## fluorite-type SnO2 (Fm-3m)
rigid-ion Morse (force field) results
energy per atom referenced to the Fd-3m structure: -204.7 meV atom⁻¹